| formula | case | theory | remark | result |
|---|---|---|---|---|
| Si nitride Si-N scission by H3PO4 (Si(OH)3-NH2 cluster, aqueous phase) | 1 further explicit water, etchant at 1 mol/L, associative path | ωB97M-V/C-PCM//B3LYP-D4 | this method missed its lab check; ωB97M-V's Si-N barriers are far below those from measured etch rates | ΔG‡ at 25 °C (maximum rise in G from the reactants or any prior minimum) 17.7 kJ mol⁻¹; log10(k_Eyring/s⁻¹) per bond at 25 °C with 1 mol/L etchant 9.7 |
| aqueous hydrolysis of [B(OH)3-F]⁻ at its B–F bond with the help of HF | 3 further explicit waters, etchant at 1 mol/L, an alternative to the lowest path found, dissociative path | ωB97M-V/C-PCM//B3LYP-D4 | this method missed its lab check | ΔG‡ at 25 °C (maximum rise in G from the reactants or any prior minimum) 33.0 kJ mol⁻¹ |
| oxidative attack of H2O2 on the Si–Si bond of SiH2(OH)–SiF3 (a cluster representing silicon) in water | microsolvated by 3 additional H2O, c(etchant) = 1 mol/L, oxidation in multiple steps | LC-ωPBE-D3(BJ)/SMD//B3LYP-D4 | this method missed its lab check | ΔG‡ at 25 °C (maximum rise in G from the reactants or any prior minimum) 67.0 kJ mol⁻¹; log10(k_Eyring/s⁻¹) per bond at 25 °C with 1 mol/L etchant 1.1 |
| the aqueous cleavage of the Si-H bond of Si(OSiH3)3-H (a cluster model of silicon's native oxide) by HF2⁻ | 3 further explicit waters, etchant at 1 mol/L, associative path | r2SCAN-D4/SMD//B3LYP-D4 | this method missed its lab check | ΔG‡ at 25 °C (maximum rise in G from the reactants or any prior minimum) 79.5 kJ mol⁻¹; log10(k_Eyring/s⁻¹) per bond at 25 °C with 1 mol/L etchant -1.1 |
| aqueous germanium–germanium bond oxidation in the GeH(OH)2–GeH3 cluster model of Ge with HO2⁻ as the oxidant | microsolvated by 3 additional H2O, c(etchant) = 1 mol/L, oxidation in multiple steps | r2SCAN-D4/SMD//B3LYP-D4 | this method missed its lab check; ωB97M-V's barriers for Ge and SiGe are far above those from measured etch rates | ΔG‡ at 25 °C (maximum rise in G from the reactants or any prior minimum) 34.6 kJ mol⁻¹; log10(k_Eyring/s⁻¹) per bond at 25 °C with 1 mol/L etchant 6.7 |
| aqueous cleavage of the Ga-O bond of [Ga(OH)3-OSi(OH)3]⁻ (a cluster model of a silicate of Ga) by water | neat H₂O, hydrolytic route, 3 added explicit H₂O | PBE0-D3(BJ)/SMD//B3LYP-D4 | this method missed its lab check; the metal has fewer neighbors than in many solids, so may react far more easily than its film; the metal may hold too few waters; ωB97M-V's barriers on metals are below measured ones; forms with a further bridge, which can be much lower, were left out | ΔG‡ at 25 °C (maximum rise in G from the reactants or any prior minimum) 72.8 kJ mol⁻¹; base-10 logarithm of the per-bond Eyring rate (s⁻¹) in neat water at 25 °C 0.0 |
| aqueous cleavage of the Si-O bond of Si(C3H7)(OH)2-OSiH3 (a cluster model of a low-k film or a silane's monolayer) by HF | 3 extra explicit H2O, [etchant] = 1 M, associative pathway | PBE0-D3(BJ)/SMD//B3LYP-D4 | this method missed its lab check | ΔG‡ at 25 °C (maximum rise in G from the reactants or any prior minimum) 67.2 kJ mol⁻¹; log10(k_Eyring/s⁻¹) per bond at 25 °C with 1 mol/L etchant 1.0 |
| the aqueous oxidation of the Si-Si bond of Si(SiH3)2(OH)-SiH3 (a cluster model of silicon) by HO2⁻ | 4 further explicit waters, etchant at 1 mol/L, multistep oxidation | ωB97M-V/C-PCM//B3LYP-D4 | this method missed its lab check | ΔG‡ at 25 °C (maximum rise in G from the reactants or any prior minimum) 35.1 kJ mol⁻¹; log10(k_Eyring/s⁻¹) per bond at 25 °C with 1 mol/L etchant 6.6 |
| aqueous-phase Si–O bond scission in the SiO2 cluster model Si(OH)3-OSi(OH)3 by HO2⁻ without O–O cleavage in the anion | 3 extra explicit H2O, [etchant] = 1 M, associative pathway | LC-ωPBE-D3(BJ)/SMD//B3LYP-D4 | this method missed its lab check | ΔG‡ at 25 °C (maximum rise in G from the reactants or any prior minimum) 63.1 kJ mol⁻¹; log10(k_Eyring/s⁻¹) per bond at 25 °C with 1 mol/L etchant 1.7 |
| the aqueous cleavage of the P-O bond of PO(OH)2-OPO(OH)2 (a cluster model of phosphosilicate glass) by HF2⁻ | 3 further explicit waters, etchant at 1 mol/L, associative path | PBE0-D3(BJ)/SMD//B3LYP-D4 | this method missed its lab check | ΔG‡ at 25 °C (maximum rise in G from the reactants or any prior minimum) 94.5 kJ mol⁻¹; log10(k_Eyring/s⁻¹) per bond at 25 °C with 1 mol/L etchant -3.8 |
| splitting of the SiHF-Si bond by OH⁻ at a (100)-type edge atom of a water-solvated ten-atom silicon cage with dangling bonds saturated by hydrogen | 3 extra explicit H2O, [etchant] = 1 M, associative pathway | ωB97M-V/SMD//B3LYP-D4 | this method missed its lab check; rough, as its top isn't a saddle | ΔG‡ at 25 °C (maximum rise in G from the reactants or any prior minimum) 37.5 kJ mol⁻¹; log10(k_Eyring/s⁻¹) per bond at 25 °C with 1 mol/L etchant 6.2 |
| aqueous Si-N acid hydrolysis of Si(NH2)3-NHSiH3 (SiN cluster model) with H3O⁺ | 3 extra explicit H2O, [etchant] = 1 M, associative pathway | r2SCAN-D4/SMD//B3LYP-D4 | this method missed its lab check; probably overstates the barrier, as another protonated group would leave first; another path, with a much lower barrier, may be taken instead; ωB97M-V's Si-N barriers are far below those from measured etch rates | ΔG‡ at 25 °C (maximum rise in G from the reactants or any prior minimum) 54.8 kJ mol⁻¹; log10(k_Eyring/s⁻¹) per bond at 25 °C with 1 mol/L etchant 3.2 |